Computed values

DFT-r2SCAN run on Sr2IrVO6 (space group #87), +2% (110) biaxial strain finished: theoretical Eg = 0.44 eV
GW (G₀W₀@PBE) run on RbMgF3 (space group #221), in the unit cell of CsMgF3 finished: theoretical Eg = 10.15 eV